{"compound": "EuPdP", "space_group": "P63/mmc", "system": "Eu–Pd antisite pair, charge: 0", "method": "r2SCAN meta-GGA", "formation energy of a close antisite pair [eV]": 4.50}
{"compound": "hafnium titanate", "space_group": "P-1", "system": "Hf–Ti antisite pair, charge: 0", "method": "r2SCAN meta-GGA", "formation energy of a close antisite pair [eV]": 0.64}
{"compound": "LaCr2Al20", "space_group": "Fd-3m", "system": "Al–Cr antisite pair, charge: 0", "method": "r2SCAN meta-GGA", "formation energy of a close antisite pair [eV]": 1.59}
{"compound": "Y3RhIn5", "space_group": "P-62m", "system": "In–Rh antisite pair, charge: 0", "method": "r2SCAN meta-GGA", "formation energy of a close antisite pair [eV]": 0.84}
{"compound": "Sr2Bi2O7", "space_group": "Imma", "system": "Bi–Sr antisite pair, charge: 0", "method": "r2SCAN meta-GGA", "formation energy of a close antisite pair [eV]": 3.47}
{"compound": "CuAu-ordered copper indium disulfide", "space_group": "P-4m2", "system": "Cu–In antisite pair, charge: 0", "method": "r2SCAN meta-GGA", "formation energy of a close antisite pair [eV]": 0.99}
{"compound": "Mo3B2", "space_group": "P4/mbm", "system": "B and Mo on each other's sites, charge: 0", "method": "r2SCAN meta-GGA", "formation energy of a close antisite pair [eV]": 7.04}
{"compound": "CaPdSn", "space_group": "Pnma", "system": "Pd–Sn antisite pair, charge: 0", "method": "r2SCAN meta-GGA", "formation energy of a close antisite pair [eV]": 1.43}
{"compound": "WMo", "space_group": "Fd-3m", "system": "Mo–W antisite pair, charge: 0", "method": "r2SCAN meta-GGA", "formation energy of a close antisite pair [eV]": 0.00}
{"compound": "Sr7Zr(BO3)6", "space_group": "R-3", "system": "Sr–Zr antisite pair, charge: 0", "method": "r2SCAN meta-GGA", "formation energy of a close antisite pair [eV]": 1.10}
{"compound": "WMoS4", "space_group": "Amm2", "system": "Mo–W antisite pair, charge: 0", "method": "r2SCAN+rVV10", "formation energy of a close antisite pair [eV]": 0.01}
{"compound": "Sn3GeTe4", "space_group": "R3m", "system": "Ge and Sn on each other's sites, charge: 0", "method": "r2SCAN+rVV10", "formation energy of a close antisite pair [eV]": -0.04}